DFT results

compound & symmetry & functional & remark & E_form [eV/atom] \\
\hline
CrPt6Pb & P4/mmm & optB88-vdW & doubtful: it includes the strain energy of another functional's geometry & -0.09 \\